Compound  Space group  Theory  Remark  ΔE_mix vs. R3m CsBiSe2 and R3m CsBiS2 [meV per atom]
Cs3Bi3Se5S  Cm  OFR2  doubtful: it includes the strain energy of another functional's geometry  1.429